r²SCANh predicts that BaSc2(SO3)4 (P-1) has a static εr of 12.
r²SCAN+U, with HSE06's ε∞ gives Fe4O5 (Cmcm) a static εr of 23.
r²SCAN0 predicts that calcite-type AlBO3 (R-3c) has a static εr of 8.
r²SCANh predicts that Rb2TiCl4F2 (C2/m) has a static εr of 6.
r²SCANh predicts that ZnTa2O6 (zinc tantalate) (Pbcn) has a static εr of 38. When it is measured, the static permittivity is 38 (ceramic, microwave frequency).
r²SCANh predicts that GeMg2N4Sn (Pmn2_1) has a static εr of 9.
r²SCAN+rVV10 gives Cu2S2Se2SiZn (C2) a static εr of 10.
r²SCAN+U, with HSE06's ε∞ predicts that Cr3O8Rb (C2/m) has a static εr of 7.
r²SCAN+U, with HSE06's ε∞ predicts that ZnCoSi2O6 (C2/c) has a static εr of 7.
HSEsol predicts that Al2AsSb (I-42d) has a static εr of 11.
r²SCANh predicts that Rb2Mo(O2)4 (rubidium tetraperoxomolybdate(VI)) (P2_1/c) has a static εr of 7.
DFT-r2SCAN predicts that Cd2HgTe3 (Cc) has a static εr of 14.
r²SCAN0 predicts that Sr2Si3O8 (P21/c) has a static εr of 8.
HSEsol predicts that AlGaSb2 (R3m) has a static εr of 13.
HSEsol gives Mg2Te3Zn (Cc) a static εr of 8.
PBE0 gives zircon-type ZrSiO4 a static εr of 12. In experiments on it, the static permittivity is 12 (tetragonal).
DFT-HSE06 gives AlBBaO4 (Cm) a static εr of 10.
PBE0 predicts that In2O5Si (C2/c) has a static εr of 11.
DFT-r2SCAN gives Sc2Si2O7 (scandium disilicate) (P2_1/c) a static εr of 10.
r²SCANh predicts that LiMgBN2 (I-4m2) has a static εr of 5.
r²SCAN+U+rVV10, with HSE06's ε∞ predicts that Fe4Li8O11 (P1) has a static εr of 16.
DFT-HSE06 gives CdCu2SSe3Si (Cm) a static εr of 10.
r²SCAN, with HSE06's ε∞ predicts that PaV3O6 (R3) has a static εr of 18.
DFT-HSE06 predicts that MgO (magnesium oxide) (F-43m) has a static εr of 6. As measured, MgO (rocksalt, Fm-3m) has a static permittivity of 9.83 (300 K).